formula & symmetry & theory & remark & result \\
\hline
BiAlSe2 & C2/c & r2SCAN+rVV10 & - & average Bader volume of Bi 33.8 Å³; average Bader volume of Al 5.3 Å³; average Bader volume of Se 30.2 Å³ \\
perovskite-type CeRh$_{3}$B & - & r²SCAN & - & B 2p orbital occupancy per atom 2.4; occupied B 2p band centre relative to E$_{F}$ -4.65 eV \\
YCu$_{4}$Au$_{3}$O$_{12}$ & Im-3 & r²SCAN & - & net spin moment 0.0 μB per atom \\
CsTbTe$_{2}$ & P6$_{3}$/mmc & r2SCAN+rVV10 & - & atomic volume 39 A^3/atom \\
CaAg$_{2}$In & Fm-3m & r²SCAN & - & reflectance (λ = 450 nm) 69 %; reflectance (λ = 550 nm) 78 %; reflectance (λ = 633 nm) 78 %; reflectance (λ = 650 nm) 78 % \\
RbSCN & Pnma & r2SCAN+rVV10 & - & electron m* (∥ b) 0.64 m_e; effective mass of electrons along the crystallographic c axis 0.66 m_e; effective electron mass in the a direction 0.79 m_e \\
Nd$_{4}$N$_{2}$Te$_{3}$ & Pnma & HSE & 4f levels left out & calculated minimum direct band gap 1.60 eV; calculated E$_{g}$^SOC 1.33 eV; calculated smallest same-k valence-to-conduction gap with SOC 1.56 eV \\
VTl2HCl6 & P21/c & r2SCAN+U+rVV10 & - & principal component of the electric field gradient at the hydrogen site 0.52 ×10²¹ V/m²; EFG asymmetry (H) 0.06; magnitude of the H quadrupole coupling constant 0.036 MHz; max. NQR freq. (H) 0.028 MHz \\
Y$_{4}$AlGe$_{8}$ & Pmm2 & r²SCAN & - & N(E$_{F}$) 0.27 per eV per atom \\
HfIr & P2$_{1}$/m & r²SCAN & - & average Bader volume of Hf 12.6 Å³; average Bader volume of Ir 22.6 Å³ \\
RaBi2F12 & P1 & r²SCAN & - & formation energy relative to the convex hull 0.0 meV/atom; atomisation energy per atom 3.56 eV per atom; mass per unit volume 5.71 g cm⁻³; E$_{form}$ (SOC) -2.381 eV per atom \\
Y$_{3}$Cu$_{4}$In$_{7}$ & C2/m & r²SCAN & - & d$_{NN}$(Cu–In) 2.55 Å; shortest Cu–Cu bond length 2.56 Å; shortest In–In bond length 2.85 Å; d$_{NN}$(Y–Cu) 3.13 Å; d$_{NN}$(Y–In) 3.14 Å \\
Ag$_{2}$Mn(BO$_{3}$)$_{2}$ & R-3 & r2SCAN+U & - & average spin moment m$_{s}$ per Mn site including the moments it induces 3 Bohr magnetons \\
YScO$_{3}$ & Pnma & r2SCAN shifted to the HSE06 gap & - & RI at 589 nm (along a) 2.04; n (E ∥ b, λ = 589 nm) 1.99; refractive index along the c axis at 589 nm 2.04 \\
LaNiCuIn5 & Imm2 & r²SCAN & - & optical absorption per unit volume of a small spherical particle in water between 400 and 700 nm 12 μm²/μm³; optical absorption per unit volume of a small spherical particle in water between 700 and 1350 nm 3.8 μm²/μm³ \\
beta-Co2As2O7 & C2/m & HSE & - & maximum absolute local magnetic moment on Co (atomic-sphere integration) 2.65 Bohr magnetons \\
K$_{5}$OBr$_{2}$Cl & Immm & r2SCAN+rVV10 shifted to the HSE06 gap & - & RI at 589 nm (along a) 1.60; n (E ∥ b, λ = 589 nm) 1.62; refractive index along the c axis at 589 nm 1.61 \\
Sc$_{2}$Hf$_{2}$BiSb & I4mm & r²SCAN & - & partial DOS of Sc 3d states at E$_{F}$ per eV and Sc atom 1.36; partial DOS of Hf 5d states at E$_{F}$ per eV and Hf atom 1.10; partial DOS of Bi 6s states at E$_{F}$ per eV and Bi atom 0.007; partial DOS of Bi 6p states at E$_{F}$ per eV and Bi atom 0.074; partial DOS of Sb 5s states at E$_{F}$ per eV and Sb atom 0.008; partial DOS of Sb 5p states at E$_{F}$ per eV and Sb atom 0.081 \\
Hf$_{2}$ON$_{2}$ & P1 & r²SCAN & - & d$_{NN}$(Hf–N) 2.08 Å; d$_{NN}$(Hf–O) 2.12 Å \\
CaPd$_{3}$Zn$_{2}$ & P6/mmm & r²SCAN & - & plasma energy 5.44 eV; root-mean-square Fermi velocity 8.43 ×10⁵ m/s; ρλ 14.9 ×10⁻¹⁶ Ω m²; minimum plasma energy ħω_p 3.72 eV; largest principal plasma frequency 7.82 eV; electrical resistivity times electron mean free path (ρ·λ) for transport along the best axis 8.13 ×10⁻¹⁶ Ω m² \\
Cu$_{5}$Cr$_{2}$O$_{10}$ & P-1 & r2SCAN+U & - & atomic volume 12 A^3/atom \\
C$_{5}$H$_{14}$AsF$_{3}$O$_{2}$P$_{2}$ & P-1 & r2SCAN+rVV10 & - & Bader partial charge averaged over C sites -0.90 e; Bader partial charge averaged over H sites 0.09 e; Bader partial charge averaged over As sites 2.05 e; Bader partial charge averaged over P sites 3.21 e; Bader partial charge averaged over O sites -1.51 e; Bader partial charge averaged over F sites -0.72 e \\
Th$_{4}$GeAsSe$_{2}$ & P2/m & r2SCAN+rVV10 & - & imaginary part of the interband dielectric function at 3 eV 6.8; imaginary part of the interband dielectric function at 5 eV 8.7 \\
Sc$_{3}$CoNi$_{2}$ & P4/mmm & r²SCAN & - & worst-axis resistivity scaling figure of merit ρ$_{0}$ × λ 14.0 ×10⁻¹⁶ Ω m²; current spin polarisation P 38 % \\